Computed values

Within DFT (PBE), tetragonal Cd3BN3 in P4/mmm, No. 123 (remark: doubtful: it includes the strain energy of another functional's geometry) is found to have a formation energy of 0.23 eV per atom. Within MACE-MPA-0 (machine-learned potential), tetragonal Fe-Co-Pt compound FeCoPt2 in P4/mmm, No. 123 is found to have a formation energy of -0.16 eV per atom. TaSbO5 in P2/m was studied in r2SCAN meta-GGA, where its formation energy equals -2.27 eV per atom. Within PET-OMat-S (machine-learned potential), orthorhombic Co5Pd3Si2Ge2 in Pmm2, No. 25 is found to have a formation energy of -0.27 eV per atom.